{"formula": "P21/c Hf0.5Zr0.5O2 co-doped with 12.5% Al and 6.25% Si on the cation sublattice, charge-compensated by vacancies on 3.12% of O sites", "case": "zero stress, one Hf13Zr13Al4Si2O62 special quasirandom structure (SQS)", "xc": "r²SCAN", "remark": "not checked against measurements", "shortest cell edge in the pseudocubic setting [Å]": 5.086, "intermediate pseudo-cubic cell parameter [Å]": 5.122, "maximum pseudocubic lattice parameter [Å]": 5.337}
{"formula": "P42/nmc-phase ZrO2 whose cation sites are 6.25% Al and whose O sites are 1.56% vacant, the vacancies compensating the dopant", "case": "epitaxial constraint: polar phase (111), biaxial strain 0%, orientation of lowest energy for this phase, 1 SQS, Zr30Al2O63", "xc": "r²SCAN", "remark": "not checked against measurements", "shortest cell edge in the pseudocubic setting [Å]": 5.082, "intermediate pseudo-cubic cell parameter [Å]": 5.090, "maximum pseudocubic lattice parameter [Å]": 5.244}
{"formula": "Lu/Ta co-doped tetragonal ZrO2 (P42/nmc) with 3.12% Lu and 3.12% Ta on the cation sites", "case": "zero stress, one Zr30LuTaO64 special quasirandom structure (SQS)", "xc": "r²SCAN", "remark": "not checked against measurements", "shortest cell edge in the pseudocubic setting [Å]": 5.093, "intermediate pseudo-cubic cell parameter [Å]": 5.095, "maximum pseudocubic lattice parameter [Å]": 5.229}
{"formula": "tetragonal (P42/nmc) HfO2 with Ca on 3.12% of the cation sites and compensating vacancies on 1.56% of the O sites", "case": "clamped to the polar phase's (111) plane at +3% biaxial strain, in its own lowest orientation, one quasi-random Hf31CaO63 cell", "xc": "r2SCAN+rVV10", "remark": "not checked against measurements; the tetragonal cell is distorted, and is tetragonal only on average", "shortest cell edge in the pseudocubic setting [Å]": 5.098, "intermediate pseudo-cubic cell parameter [Å]": 5.138, "maximum pseudocubic lattice parameter [Å]": 5.192}
{"formula": "O-deficient t-HfO2 (P42/nmc) with 6.25% of O sites vacant and uncompensated", "case": "no external stress, supercell composition Hf32O60", "xc": "HSE", "remark": "not checked against measurements; the tetragonal cell is distorted, and is tetragonal only on average", "shortest cell edge in the pseudocubic setting [Å]": 5.055, "intermediate pseudo-cubic cell parameter [Å]": 5.058, "maximum pseudocubic lattice parameter [Å]": 5.171}
{"formula": "P42/nmc-phase HfO2 whose cation sites are 6.25% La and whose O sites are 1.56% vacant, the vacancies compensating the dopant", "case": "epitaxial constraint: polar phase (111), biaxial strain 0%, orientation of lowest energy for this phase, 1 SQS, Hf30La2O63", "xc": "r2SCAN+rVV10", "remark": "not checked against measurements; the tetragonal cell is distorted, and is tetragonal only on average", "shortest cell edge in the pseudocubic setting [Å]": 5.112, "intermediate pseudo-cubic cell parameter [Å]": 5.116, "maximum pseudocubic lattice parameter [Å]": 5.166}
{"formula": "beryllium-doped HfO2, monoclinic P21/c polymorph, 3.12% cation-site substitution, 1.56% of O sites vacant as compensation", "case": "zero stress, one Hf31BeO63 special quasirandom structure (SQS)", "xc": "LDA", "remark": "not checked against measurements", "shortest cell edge in the pseudocubic setting [Å]": 5.040, "intermediate pseudo-cubic cell parameter [Å]": 5.135, "maximum pseudocubic lattice parameter [Å]": 5.221}
{"formula": "monoclinic HfO2 (P21/c) alloyed with Y and Ta at 6.25% and 6.25% of the metal sites, respectively", "case": "epitaxial constraint: polar phase (001), biaxial strain -2%, orientation of lowest energy for this phase, 1 SQS, Hf28Y2Ta2O64", "xc": "LDA", "remark": "not checked against measurements", "shortest cell edge in the pseudocubic setting [Å]": 4.889, "intermediate pseudo-cubic cell parameter [Å]": 5.085, "maximum pseudocubic lattice parameter [Å]": 5.302}
{"formula": "tetragonal (P42/nmc) HfO2 with Pr on 6.25% of the cation sites and compensating vacancies on 1.56% of the O sites", "case": "stress-free, one quasi-random Hf30Pr2O63 cell", "xc": "r2SCAN+rVV10", "remark": "not checked against measurements; the tetragonal cell is distorted, and is tetragonal only on average", "shortest cell edge in the pseudocubic setting [Å]": 5.093, "intermediate pseudo-cubic cell parameter [Å]": 5.099, "maximum pseudocubic lattice parameter [Å]": 5.186}
{"formula": "monoclinic (P21/c) ZrO2", "case": "clamped to the polar phase's (011) plane at -3% biaxial strain, in its own lowest orientation", "xc": "r²SCAN", "remark": "not checked against measurements", "shortest cell edge in the pseudocubic setting [Å]": 5.127, "intermediate pseudo-cubic cell parameter [Å]": 5.185, "maximum pseudocubic lattice parameter [Å]": 5.416}
{"formula": "monoclinic Hf0.5Zr0.5O2 (P21/c) alloyed with Y and Ta at 6.25% and 6.25% of the metal sites, respectively", "case": "epitaxial constraint: polar phase (001), biaxial strain 0%, orientation of lowest energy for this phase, 1 SQS, Hf14Zr14Y2Ta2O64", "xc": "GGA-PBEsol", "remark": "not checked against measurements", "shortest cell edge in the pseudocubic setting [Å]": 5.044, "intermediate pseudo-cubic cell parameter [Å]": 5.247, "maximum pseudocubic lattice parameter [Å]": 5.276}
{"formula": "La-Nb co-doped Pbcn HfO2 (6.25 cat.% La, 6.25 cat.% Nb)", "case": "zero stress, one Hf28La2Nb2O64 special quasirandom structure (SQS)", "xc": "r2SCAN+rVV10", "remark": "not checked against measurements", "shortest cell edge in the pseudocubic setting [Å]": 4.965, "intermediate pseudo-cubic cell parameter [Å]": 5.196, "maximum pseudocubic lattice parameter [Å]": 5.669}